Calculated properties

crystal; symmetry; system; method; remark; energy relative to the P-3m1 structure [meV/atom]
CuAl₃; No. 123; -; rSCAN; doubtful: it includes the strain energy of another functional's geometry; -71.18
Li2AgF3; C2/m; -; WC; -; 66.98
BiSe; No. 225; -; rVV10; doubtful: it includes the strain energy of another functional's geometry; 150.1
Na₂NiO₂; No. 11; -; vdW-DF-cx; -; -272.9
ordered Si₀.₅Sn₀.₅; No. 216; -; revTPSS; doubtful: it includes the strain energy of another functional's geometry; -77.58
La2O3; P6/mmm; started as P321; rSCAN; doubtful: it includes the strain energy of another functional's geometry; 262.9
TiTa; No. 221; -; PET-OMAD-S (machine-learned potential); -; -38.27
ScSe; No. 186; -; PET-MAD-S 1.6 (machine-learned potential); doubtful: it includes the strain energy of another functional's geometry; 293.5
SnSi₂; No. 225; -; PET-OMAD-S (machine-learned potential); -; 542.3
LiSbS2; P4/mmm; -; rSCAN; doubtful: it includes the strain energy of another functional's geometry; -22.00
Y₂O₃; No. 191; starting from the P321 structure; DFT-PBEsol; -; 174.3
NiS; No. 225; -; MACE-MPA-0 (machine-learned potential); -; 66.98